Simulation summary

| Crystal | System | Method | Remark | Upper temperature limit of the ALD window (scanned from 50 to 400 °C) [°C] |
|---|---|---|---|---|
| Ir(Me-amd)(CO)2/NH3/H2 thermal ALD process for Ir on Ir(111) | doses: 10 Pa for 2 s then 100 Pa for 10 s then 100 Pa for 10 s, with 5 s purges, Me-amd: N,N'-dimethylacetamidinate | a mean-field microkinetic model on optB88-vdW//rev-vdW-DF2 (worse than guessing on published processes) | this model missed its lab check; the model has no sink for the precursor's carbon, so any that stays limits growth; no sign that the precursor is stable | 275 |